| crystal | space group | case | theory | result |
|---|---|---|---|---|
| Ag3Sn2Ge3P6 | I-43m | temperature: 900, bands: hse06, carriers: electrons, doping: 19 | AMSET without the carriers' screening of phonons (r²SCAN's bands fitted to HSE06's, with spin-orbit coupling) | AMSET thermopower at n = 10¹⁹ cm⁻³ and T = 900 K -243 μV K⁻¹ |
| NaCu3TiSe4 | P-43m | temperature: 900, bands: hse06, carriers: electrons, doping: 19 | AMSET without the carriers' screening of phonons (r²SCAN's bands fitted to HSE06's, with spin-orbit coupling) | AMSET thermopower at n = 10¹⁹ cm⁻³ and T = 900 K -586 μV K⁻¹; maximum n-type power factor at 900 K (AMSET) 10.5 μW/(cm K²); n-type PF_max at 900 K (AMSET, best axis) 10.5 μW/(cm K²); thermoelectric power factor (PF) anisotropy ratio, best/worst axis, with electron doping optimised for the best axis (AMSET, T = 900 K) 1.0; peak dimensionless figure of merit for electron carriers at 900 K with an assumed phonon thermal conductivity κ_ph 0.79 |
| AgInSiTe4 | I-4 | temperature: 900, bands: hse06, carriers: electrons, doping: 19 | AMSET without the carriers' screening of phonons (r²SCAN's bands fitted to HSE06's, with spin-orbit coupling) | AMSET thermopower at n = 10¹⁹ cm⁻³ and T = 900 K -438 μV K⁻¹; maximum n-type power factor at 900 K (AMSET) 16.5 μW/(cm K²); n-type PF_max at 900 K (AMSET, best axis) 19.9 μW/(cm K²); thermoelectric power factor (PF) anisotropy ratio, best/worst axis, with electron doping optimised for the best axis (AMSET, T = 900 K) 2.0; peak dimensionless figure of merit for electron carriers at 900 K with an assumed phonon thermal conductivity κ_ph 0.99 |
| KInSiTe4 | I222 | temperature: 900, bands: hse06, carriers: electrons, doping: 19 | AMSET without the carriers' screening of phonons (r²SCAN's bands fitted to HSE06's, with spin-orbit coupling) | AMSET thermopower at n = 10¹⁹ cm⁻³ and T = 900 K -324 μV K⁻¹; maximum n-type power factor at 900 K (AMSET) 4.2 μW/(cm K²); n-type PF_max at 900 K (AMSET, best axis) 4.7 μW/(cm K²); thermoelectric power factor (PF) anisotropy ratio, best/worst axis, with electron doping optimised for the best axis (AMSET, T = 900 K) 1.2; peak dimensionless figure of merit for electron carriers at 900 K with an assumed phonon thermal conductivity κ_ph 0.31 |
| KMo2O4 | P-1 | temperature: 900, bands: hse06, carriers: electrons, doping: 19 | AMSET without the carriers' screening of phonons (r²SCAN's bands fitted to HSE06's, with spin-orbit coupling) | AMSET thermopower at n = 10¹⁹ cm⁻³ and T = 900 K -581 μV K⁻¹; maximum n-type power factor at 900 K (AMSET) 2.8 μW/(cm K²); n-type PF_max at 900 K (AMSET, best axis) 7.7 μW/(cm K²); thermoelectric power factor (PF) anisotropy ratio, best/worst axis, with electron doping optimised for the best axis (AMSET, T = 900 K) 212.8; peak dimensionless figure of merit for electron carriers at 900 K with an assumed phonon thermal conductivity κ_ph 0.24 |
| double perovskite Ba2ZnMoO6 | - | temperature: 900, bands: hse06, carriers: electrons, doping: 19 | AMSET without the carriers' screening of phonons (r²SCAN's bands fitted to HSE06's, with spin-orbit coupling) | AMSET thermopower at n = 10¹⁹ cm⁻³ and T = 900 K -554 μV K⁻¹; maximum n-type power factor at 900 K (AMSET) 3.6 μW/(cm K²); n-type PF_max at 900 K (AMSET, best axis) 3.6 μW/(cm K²); thermoelectric power factor (PF) anisotropy ratio, best/worst axis, with electron doping optimised for the best axis (AMSET, T = 900 K) 1.0; peak dimensionless figure of merit for electron carriers at 900 K with an assumed phonon thermal conductivity κ_ph 0.29 |
| CuGaSeS | I2_12_12_1 | - | AMSET without the carriers' screening of phonons (r²SCAN's bands fitted to HSE06's, with spin-orbit coupling) | AMSET thermopower at n = 10¹⁹ cm⁻³ and T = 900 K -215 μV K⁻¹; polar optical phonon scattering rate of electrons in the pure crystal at 900 K 64.2 per ps; fraction of electron scattering due to polar phonons in the pure crystal at 900 K 91 % |